compound  system  functional  remark  result
In-Ga-Zn oxide (amorphous, 3:1:1 metal atomic ratio)  O atom (neighbours Ga at 1.92 Å (which has 3 O), Zn at 1.96 Å (4 O), In at 2.06 Å (5 O), In at 2.31 Å (5 O); 2.42 Å from the defect) at an O vacancy with one H 2.9 Å away (charge 0; as H on metal; the missing O was bonded to 2 In, 1 Ga and 1 Zn; the metals nearest to the vacant site are Ga at 1.6 Å, In at 2.2 Å, In at 2.3 Å, Zn at 2.4 Å and Ga at 3.2 Å)  HSE06 on r2SCAN geometries  a learned potential made the glass; the structure isn't a minimum in HSE06; it may ionize in a larger cell; this form is never the stable one in HSE06  s contribution to the local spin moment in the PAW sphere 0.008 electrons; p-projected spin density integrated over the atomic PAW sphere 0.068 electrons
the aqueous oxidation of the Ge-Si bond of GeH2-Si on an edge of a ten-atom cage cut from silicon and capped with H, as on a (100) face, with Si elsewhere (a cluster model of SiGe) by peracetic acid  3 further explicit waters, etchant at 1 mol/L, multistep oxidation  ωB97M-V/C-PCM//B3LYP-D4  this method missed its lab check; the change with temperature is unreliable; ωB97M-V's barriers for Ge and SiGe are far above those from measured etch rates  log10(k_Eyring/s⁻¹) per bond at 80 °C with 1 mol/L etchant -7.3
interstitial oxygen near the SiO₂-on-Si₀.₅Ge₀.₅(001) interface, Si₀.₅Ge₀.₅ strained to Si  site in a-SiO₂ at 2.4 Å from interface no. 1, coordinated by 2 Si in the 0 state and by 2 Si in the -2 state  hybrid DFT (HSE06)  one site in one model; one charge is only metastable; includes a wider rearrangement of the stack; the defect moves or rebonds away from this site; not converged with the cell's size; its depth differs with its charge; this method missed its lab check  ε(-1/-2) − E_VBM, a-SiO₂ 2.98 eV; energy from the -1/-2 transition level up to the amorphous SiO₂ CBM 4.49 eV
surface reaction cyclo[CH₂CH₂CHCHCH](ads) → CpH(ads) + H(ads) on Ir(100)  -  rev-vdW-DF2  not checked against measurements  energy of reaction with all species adsorbed separately -0.82 eV